| Formula | System | Method | Remark | Solute segregation energy, referenced to a substitutional site in bulk W (negative values favour segregation) [eV] |
|---|---|---|---|---|
| bcc W Σ3 (111)[11̄0] symmetric tilt grain boundary containing Cu solute | replacing the most tightly squeezed tungsten atom, one solute atom for every 0.70 nm² | DFT (r2SCAN) | this method missed its lab check | -1.26 |